PET-OMAD-S (machine-learned potential) gives rhombohedral ScInTe2 in R-3m, rhombohedral a shear modulus (VRH average) of 23.52 GPa, an E_VRH of 57.76 GPa, an elastic constant C11 of 64.45 GPa, an elastic constant C12 of 16.60 GPa, an elastic constant C13 of 24.86 GPa and an elastic constant C33 of 56.77 GPa.

PET-OMAD-S (machine-learned potential) gives monoclinic Sn2PbSiO8 in C2/m, monoclinic a shear modulus (VRH average) of 93.59 GPa, an E_VRH of 239.7 GPa, a VRH Poisson's ratio of 0.280, a polycrystalline longitudinal sound velocity of 6.473 km s⁻¹, a transverse elastic wave velocity in the polycrystal of 3.576 km s⁻¹ and a θ_D^el of 527.8 K.

PET-OMAD-S (machine-learned potential) predicts that SrPtZn2Si in I4mm has a shear modulus (VRH average) of 33.78 GPa, an E_VRH of 89.24 GPa, an elastic constant C11 of 132.4 GPa, an elastic constant C12 of 37.75 GPa, an elastic constant C13 of 68.46 GPa and an elastic constant C33 of 141.9 GPa.

r2SCAN+D3(BJ) gives triclinic VN2F4 in P-1, triclinic a shear modulus (VRH average) of 7.27 GPa, an E_VRH of 18.73 GPa, a largest on-site spin moment of 0.830 Bohr magnetons and a VRH Poisson's ratio of 0.288.

PET-OMat-S (machine-learned potential) predicts that MoFeIr2 in I-4m2 has a shear modulus (VRH average) of 152.0 GPa, an E_VRH of 367.7 GPa, an elastic constant C11 of 367.8 GPa, an elastic constant C12 of 176.9 GPa, an elastic constant C13 of 129.2 GPa and an elastic constant C33 of 309.3 GPa.

DFT (PBEsol) gives half-Heusler TaPtGa a shear modulus (VRH average) of 75.62 GPa, an E_VRH of 200.9 GPa, an elastic constant C11 of 262.2 GPa, an elastic constant C12 of 161.4 GPa and an elastic constant C44 of 99.26 GPa.

PET-OMat-S (machine-learned potential) gives Hg4ZnSe5 in R3m a shear modulus (VRH average) of 15.59 GPa, an E_VRH of 41.71 GPa, an elastic constant C11 of 67.49 GPa, an elastic constant C12 of 31.50 GPa, an elastic constant C13 of 28.45 GPa and an elastic constant C33 of 75.13 GPa.

DFT (PBEsol) predicts that orthorhombic Cd2Hg2S3Se in Amm2, orthorhombic has a shear modulus (VRH average) of 15.85 GPa, an E_VRH of 43.58 GPa, a VRH Poisson's ratio of 0.375, a polycrystalline longitudinal sound velocity of 3.510 km s⁻¹, a transverse elastic wave velocity in the polycrystal of 1.570 km s⁻¹ and a θ_D^el of 178.3 K.

PET-OMAD-S (machine-learned potential) predicts that orthorhombic MgHg4SeTe4 in Imm2, orthorhombic has a shear modulus (VRH average) of 12.07 GPa, an E_VRH of 32.99 GPa, a VRH Poisson's ratio of 0.366, a polycrystalline longitudinal sound velocity of 2.830 km s⁻¹, a transverse elastic wave velocity in the polycrystal of 1.301 km s⁻¹ and a θ_D^el of 136.1 K.

SevenNet-l3i5 (machine-learned potential) predicts that tetragonal Rb2TeF4Br2 in I4/mmm, tetragonal has a shear modulus (VRH average) of 3.71 GPa, an E_VRH of 10.17 GPa, an elastic constant C11 of 21.36 GPa, an elastic constant C12 of 6.63 GPa, an elastic constant C13 of 9.55 GPa and an elastic constant C33 of 22.59 GPa.

MACE-MPA-0 (machine-learned potential) gives Cd2PCl2 in C2/m (remark: doubtful: it relaxed to a cell whose proportions differ from the given one's by over 8%) a shear modulus (VRH average) of 11.26 GPa, an E_VRH of 30.15 GPa, a VRH Poisson's ratio of 0.339, a polycrystalline longitudinal sound velocity of 3.339 km s⁻¹, a transverse elastic wave velocity in the polycrystal of 1.647 km s⁻¹ and a θ_D^el of 185.5 K.

DFT (PBEsol) gives monoclinic Cs3KRb2Au3Cl3 in Cm, monoclinic a shear modulus (VRH average) of 5.96 GPa, an E_VRH of 15.50 GPa, a highest phonon frequency at q = 0 for the cell used in the calculation of 117.6 1/cm, an alloy formation enthalpy from the R3m parent compounds CsRbAuCl and CsKAuCl of 0.657 meV per atom, a VRH Poisson's ratio of 0.300 and a polycrystalline longitudinal sound velocity of 2.135 km s⁻¹.